{"formula": "Σ11(113) grain boundary in Co with N at interstitial site 1 (2-fold supercell)", "xc": "r2SCAN (our DFT code, mesh ang: 32)", "segregation energy normalised per defect [eV]": -0.66, "E_GB [J m⁻²]": 0.0500}
{"formula": "Sb-doped a-Ti0.50(Si,Ge)0.50/Si0.5Ge0.5 contact (wide sample 4, dopant on Si site 5 in plane 1, with 4 Ti and 2 Si nearest neighbours)", "xc": "HSE06 (our DFT code, unrelaxed, spin orbit: False)", "E_seg (bulk → site) [eV]": -0.83, "electron injection barrier shift [eV]": -0.046}
{"formula": "a (10-14) grain boundary in Ru with C in hole 1", "xc": "LDA (SIESTA, on a learned potential's structure, single-ζ)", "GB resistance-area product (RA) [fΩ m²]": 0.637}
{"formula": "Al for Si in plane 4 (site 1, with 1 Ge and 3 Si as neighbours) at a contact of amorphous Ti0.50(Si,Ge)0.50 on Si0.5Ge0.5, sample 3", "xc": "r2SCAN (our DFT code, on VASP's structure)", "E_seg (bulk → site) [eV]": -0.05, "electron injection barrier shift [eV]": 0.601}
{"formula": "reaction in which GaCl inserts into the bond between H3Si and OH", "xc": "CCSD(T) (PySCF, basis: cc-pV(T+d)Z)", "binding energy E_b of the complex [kJ mol⁻¹]": 29.67}
{"formula": "B in a void of the film (site 3, with 3 Ti, 3 Ge and 1 Si as neighbours) at a contact of amorphous Ti0.50(Si,Ge)0.50 on Si0.5Ge0.5, sample 3", "xc": "HSE06+SOC", "E_seg (bulk → site) [eV]": -1.35, "electron injection barrier shift [eV]": 0.112}
{"formula": "atomic oxygen on the Co(0001) surface following a 3 L O2 exposure at 300 K", "xc": "the mean of r2SCAN and BEEF-vdW", "remark": "a bulk oxide is more stable", "adsorption energy E_ads of the final O adatoms [eV]": -2.20, "mean ΔE_ads per adsorbed O atom [eV]": -2.50}
{"formula": "Σ5(310) GB in copper (second configuration) containing interstitial oxygen at site 2 and substitutional sulfur at the compressed site", "xc": "r2SCAN", "segregation energy normalised per defect [eV]": -1.21, "E_GB [J m⁻²]": -0.65, "grain-boundary free volume [Å]": 1.51}
{"formula": "P for Si in plane 2 (site 1, with 4 Si as neighbours) at a contact of amorphous Ti0.50(Si,Ge)0.50 on Si0.5Ge0.5, sample 3", "xc": "r2SCAN (our DFT code, on VASP's structure)", "E_seg (bulk → site) [eV]": -0.94, "electron injection barrier shift [eV]": -0.215}
{"formula": "Mo Σ13(134) grain boundary", "xc": "LDA (SIESTA, on a learned potential's structure, single-ζ)", "GB resistance-area product (RA) [fΩ m²]": 0.704}
{"formula": "Ru (10-13) grain boundary with interstitial C at site 1 and substitutional S at the loose site", "xc": "r2SCAN", "segregation energy normalised per defect [eV]": -1.19, "E_GB [J m⁻²]": -0.92, "grain-boundary free volume [Å]": 1.10, "GB resistance-area product (RA) [fΩ m²]": 0.752}
{"formula": "(10-14) grain boundary in Ru with O at interstitial sites 1 and 3", "xc": "LDA (CP2K, on a learned potential's structure, grid ry: 600, mesh ang: 28, transmission mesh ang: 130)", "GB resistance-area product (RA) [fΩ m²]": 0.771}
{"formula": "a-Ti0.33Si0.67/Si (contact sample 2, dopant: In_Si, plane 3, site 4, NN: 4 Si)", "xc": "r2SCAN (VASP, unrelaxed, k points: 2, spin orbit: False)", "E_seg (bulk → site) [eV]": -0.93, "electron injection barrier shift [eV]": 0.530}
{"formula": "Si-site Sn at the junction of amorphous Ti0.50(Si,Ge)0.50 with Si0.5Ge0.5 (sample no. 13, layer 3, site no. 1, local environment: 1 Ge, 3 Si)", "xc": "r2SCAN (our DFT code, unrelaxed, k points: 2, spin orbit: False)", "E_seg (bulk → site) [eV]": 0.18, "electron injection barrier shift [eV]": -0.004}
{"formula": "a (11-23) grain boundary in Ru", "xc": "LDA (CP2K, unrelaxed, basis: double-ζ polarised, grid ry: 600, mesh ang: 24, reach ang: 12, transmission mesh ang: 130)", "GB resistance-area product (RA) [fΩ m²]": 0.651}
{"formula": "Si⁰→Si²⁺→O migration step of C in the Si(001)/SiO2 interface structure (entry 38 of model A, with Si–Si = 2.34 Å and ∠(Si–O–Si) = 143°)", "xc": "PET-MAD (a learned potential)", "migration barrier [eV]": 3.75}
{"formula": "B_Si at the a-Ti0.50Si0.50/Si contact (sample 14, plane 1, site 3, neighbours: 4 Ti, 2 Si)", "xc": "a tunnelling model on HSE06+SOC", "log10 of the specific contact resistivity in Ω·cm²": -8.57}
{"formula": "O-covered Ir monolayer on Ir/Pd(111) under a strain of +0.6%", "xc": "r2SCAN (VASP, free layers: 3, k points: 12, layers: 6)", "O adsorption energy at 1/4 ML coverage [eV]": -1.90}
{"formula": "P for Si in the film (site 1, with 1 Ni and 3 Si as neighbours) at a contact of amorphous Ni0.50Si0.50 on Si, sample 3", "xc": "a tunnelling model on HSE06+SOC", "log10 of the specific contact resistivity in Ω·cm²": -8.56}
{"formula": "oxygen on a monolayer of Ir on Pd on Cu(111) at +4.2% strain", "xc": "r2SCAN (VASP, free layers: 2, k points: 12, layers: 4)", "O adsorption energy at 1/4 ML coverage [eV]": -2.15, "adsorbate-induced work function change at 1/4 ML [eV]": 0.25}
{"formula": "clean Σ9(114) boundary in copper", "xc": "LDA (CP2K, on a learned potential's structure, transmission mesh ang: 130)", "GB resistance-area product (RA) [fΩ m²]": 0.113}
{"formula": "a Σ11(332) grain boundary in W with O in hole 3 and H for its roomy atom", "xc": "LDA (CP2K, on a learned potential's structure)", "GB resistance-area product (RA) [fΩ m²]": 2.088}
{"formula": "Σ3 (111) twin boundary in molybdenum with carbon replacing the host atom at the crowded site", "xc": "r2SCAN (CP2K, on a learned potential's structure, f shell: True, mesh ang: 28, transmission mesh ang: 130)", "GB resistance-area product (RA) [fΩ m²]": 1.160}
{"formula": "O2 on the oxygen-precovered (111) surface of rhodium (3/4 monolayer, -2% strain)", "xc": "r2SCAN (VASP, free layers: 2, k points: 12, layers: 4)", "O2 dissociation activation energy E_a [eV]": 1.14, "energy of dissociative adsorption of O2 [eV]": -0.42, "φ of the starting surface before O2 is added [eV]": 6.62}
{"formula": "the insertion of SiF2 into H3Si-OH", "xc": "MP2 (Psi4)", "ΔE of reaction [kJ mol⁻¹]": -164.82}
{"formula": "a-Ti0.33Si0.67/Si (contact sample 3, dopant: P_Si, plane 4, site 1, NN: 4 Si)", "xc": "r2SCAN (our DFT code, on VASP's structure, k points: 4)", "E_seg (bulk → site) [eV]": -0.47, "electron injection barrier shift [eV]": -0.860}
{"formula": "single B hop via Si⁰-Si²⁺-O (q = +1, Si(001)/SiO2 interface, model A, entry no. 47, r(Si-Si) = 2.36 Å, θ(Si-O-Si) = 147°)", "xc": "HSE06 (CP2K, on relaxed structures, arrangements: 3, mesh: 1)", "defect formation energy relative to the atom in c-Si and an equally charged host [eV]": 1.87}
{"formula": "reaction in which Al(SiH3) inserts into the bond between H3Si and SiH3", "xc": "ωB97M-V (Psi4)", "barrier to insertion [kJ mol⁻¹]": 35.48}
{"formula": "oxygen on Ir(111) at +2% strain", "xc": "r2SCAN (VASP, four layers)", "O adsorption energy at 1/4 ML coverage [eV]": -1.88}
{"formula": "Σ11(113) molybdenum grain boundary co-doped with carbon and sulfur at interstitial positions 1 and 3 respectively and with the host atom removed from its largest-volume site", "xc": "PET-MAD (a learned potential)", "segregation energy normalised per defect [eV]": -0.8, "grain-boundary free volume [Å]": 1.01}
{"formula": "reaction in which Al(CH3) inserts into the bond between H3CH2Si and NH2", "xc": "CCSD(T) (Psi4, basis: cc-pV(T+d)Z)", "ΔE of reaction [kJ mol⁻¹]": -147.07}
{"formula": "atomic oxygen on the Nb(110) surface following a 300 L O2 exposure at 600 K", "xc": "PET-MAD (a learned potential)", "adsorption energy E_ads of the final O adatoms [eV]": -4.93, "mean ΔE_ads per adsorbed O atom [eV]": -5.46}